PBEsol predicts that LuCo2B2 (I4/mmm) has a mean linear thermal expansion coefficient at room temperature (full QHA, PBEsol) of 5.6 ppm/K and a degree of compensation of positive thermal expansion by NTE modes at room temperature, calculated with PBEsol of 5 %.
PBEsol, fully quasi-harmonic gives YSiB (P-6m2) a mean linear thermal expansion coefficient at room temperature (full QHA, PBEsol) of 8.4 ppm/K.
PBEsol gives BaSi6 (Cmcm) a mean linear thermal expansion coefficient at room temperature (full QHA, PBEsol) of 10.4 ppm/K and a degree of compensation of positive thermal expansion by NTE modes at room temperature, calculated with PBEsol of 0.0 %.
As measured, MoAlSi (TaSi2 type, P6222) has a linear thermal expansion coefficient of 8.9 10⁻⁶/K (along a, mean up to 800 C, X-ray lattice parameters). PBEsol gives MoAlSi (P3_212) a mean linear thermal expansion coefficient at room temperature (full QHA, PBEsol) of 7.5 ppm/K and a degree of compensation of positive thermal expansion by NTE modes at room temperature, calculated with PBEsol of 0.0 %.
PBEsol predicts that Mg2Rh5GeB2 (P4/mbm) has a mean linear thermal expansion coefficient at room temperature (full QHA, PBEsol) of 9.8 ppm/K and a degree of compensation of positive thermal expansion by NTE modes at room temperature, calculated with PBEsol of 0.0 %.
PBEsol, fully quasi-harmonic gives TaB (Pnma) a mean linear thermal expansion coefficient at room temperature (full QHA, PBEsol) of 5.0 ppm/K.
PBEsol gives half-Heusler LiGaSn a mean linear thermal expansion coefficient at room temperature (full QHA, PBEsol) of 20.7 ppm/K and a degree of compensation of positive thermal expansion by NTE modes at room temperature, calculated with PBEsol of 0.0 %.
PBEsol, fully quasi-harmonic gives ZrNiBi (F-43m) a mean linear thermal expansion coefficient at room temperature (full QHA, PBEsol) of 13.1 ppm/K.
PBEsol, fully quasi-harmonic predicts that LiHg2Cd (Cmcm) has a mean linear thermal expansion coefficient at room temperature (full QHA, PBEsol) of 46.6 ppm/K.
PBEsol gives Sc4Ir7Si6 (Im-3m) a mean linear thermal expansion coefficient at room temperature (full QHA, PBEsol) of 8.0 ppm/K and a degree of compensation of positive thermal expansion by NTE modes at room temperature, calculated with PBEsol of 0.0 %.
PBEsol predicts that La3Tl4Ge (I4/mcm) has a mean linear thermal expansion coefficient at room temperature (full QHA, PBEsol) of 17.0 ppm/K, a degree of compensation of positive thermal expansion by NTE modes at room temperature, calculated with PBEsol of 0.0 % and a mismatch between the PBEsol mean linear thermal expansion coefficient at room temperature and 21 × 10⁻⁶ K⁻¹ of 5.6 ppm/K.
PBEsol gives YPt4Ge12 (Im-3) a mean linear thermal expansion coefficient at room temperature (full QHA, PBEsol) of 15.4 ppm/K and a degree of compensation of positive thermal expansion by NTE modes at room temperature, calculated with PBEsol of 7 %.
PBEsol predicts that LuNi2In (Fm-3m) has a mean linear thermal expansion coefficient at room temperature (full QHA, PBEsol) of 15.5 ppm/K and a degree of compensation of positive thermal expansion by NTE modes at room temperature, calculated with PBEsol of 0.0 %.
PBEsol, fully quasi-harmonic predicts that LiPrBr2 (P63/mmc) has a mean linear thermal expansion coefficient at room temperature (full QHA, PBEsol) of 36.6 ppm/K.
PBEsol predicts that Tc3As7 (Im-3m) has a mean linear thermal expansion coefficient at room temperature (full QHA, PBEsol) of 7.4 ppm/K, a degree of compensation of positive thermal expansion by NTE modes at room temperature, calculated with PBEsol of 0.0 % and a mismatch of mean αL(300–1000 K) with 8 × 10⁻⁶ K⁻¹ (DFT-PBEsol) of 0.3 ppm/K.
PBEsol, fully quasi-harmonic gives DyTaN2 (P6_3/mmc) a mean linear thermal expansion coefficient at room temperature (full QHA, PBEsol) of 5.3 ppm/K.
PBEsol predicts that Yb2Ge (Fm-3m) has a mean linear thermal expansion coefficient at room temperature (full QHA, PBEsol) of 13.5 ppm/K, a degree of compensation of positive thermal expansion by NTE modes at room temperature, calculated with PBEsol of 0.0 % and an adiabatic compression heating coefficient at room temperature calculated with PBEsol of 7.5 K/GPa.
PBEsol predicts that Pr3InO (Pm-3m) has a mean linear thermal expansion coefficient at room temperature (full QHA, PBEsol) of 10.8 ppm/K and a magnitude of the PBEsol isochoric thermal pressure coefficient γV at room temperature of 2.41 MPa/K.
PBEsol predicts that Th3P4-type La3Te4 has a mean linear thermal expansion coefficient at room temperature (full QHA, PBEsol) of 16.7 ppm/K and a degree of compensation of positive thermal expansion by NTE modes at room temperature, calculated with PBEsol of 0.0 %.
PBEsol predicts that SrAg4Cd2 (I4/mmm) has a mean linear thermal expansion coefficient at room temperature (full QHA, PBEsol) of 24.8 ppm/K, a degree of compensation of positive thermal expansion by NTE modes at room temperature, calculated with PBEsol of 0.0 % and a mismatch between the PBEsol mean linear thermal expansion coefficient at room temperature and 21 × 10⁻⁶ K⁻¹ of 0.0 ppm/K.
PBEsol, fully quasi-harmonic gives PrRu2B2 (Fddd) a mean linear thermal expansion coefficient at room temperature (full QHA, PBEsol) of 5.1 ppm/K.
PBEsol predicts that Li3AcBi2 (P-3m1) has a mean linear thermal expansion coefficient at room temperature (full QHA, PBEsol) of 22.5 ppm/K, a degree of compensation of positive thermal expansion by NTE modes at room temperature, calculated with PBEsol of 0.0 % and an adiabatic compression heating coefficient at room temperature calculated with PBEsol of 11.9 K/GPa.
PBEsol predicts that Tb2Mo2C3 (C2/m) has a mean linear thermal expansion coefficient at room temperature (full QHA, PBEsol) of 5.7 ppm/K, a degree of compensation of positive thermal expansion by NTE modes at room temperature, calculated with PBEsol of 0.0 % and a PBEsol magnitude of the mean linear thermal expansivity at room temperature of 5.6 ppm/K.
PBEsol predicts that NdRuSi3 (I4mm) has a mean linear thermal expansion coefficient at room temperature (full QHA, PBEsol) of 9.2 ppm/K.